Computed values

Calculations on VW2N3 (Pmn21) with PET-OMat-S (machine-learned potential) yield an average volume per atom of 9.8 A^3/atom.
With DFT-PBE, we obtain for ordered In0.5Al0.5As0.25Sb0.75 (Imm2) (at 0.5 GPa) an average volume per atom of 25.4 A^3/atom.
Calculations on ordered Hf0.5Zr0.5O2 (Pc) (at 12 GPa) with DFT-PBE yield an average volume per atom of 11.0 A^3/atom.
Calculations on ordered Cd0.5Zn0.5S (P3m1) (+3% biaxial strain in the (10-10) plane) with DFT-PBEsol yield an average volume per atom of 22.6 A^3/atom.
Calculations on Al7Pt6Co3Sc5 (P-6) with DFT-PBE yield an average volume per atom of 16.4 A^3/atom.
With DFT-PBE, we obtain for PbCdSTe (P4/mmm) (at 2 GPa) an average volume per atom of 27.5 A^3/atom.
With rev-vdW-DF2, we obtain for Ge8SSe4Te3 (Pm) an average volume per atom of 25.0 A^3/atom.
With rev-vdW-DF2, we obtain for MoNbSSe3 (P3m1) an average volume per atom of 20.5 A^3/atom.
With PET-OMAD-S (machine-learned potential), we obtain for ordered Ba0.5Ca0.5Si2 (P2/m) (-1% uniaxial strain along [010]) an average volume per atom of 22.7 A^3/atom.
Calculations on Fe4Zr3Sb2 (P-62m) (at 3 GPa) with PET-OMAD-S (machine-learned potential) yield an average volume per atom of 16.1 A^3/atom.
Calculations on ordered Hf0.5Zr0.5 (P-6m2) (+2% biaxial strain in the (0001) plane) with DFT-PBEsol yield an average volume per atom of 22.6 A^3/atom.
Calculations on CoSrSi2O6 (C2/c) with PBE+U yield an average volume per atom of 11.9 A^3/atom.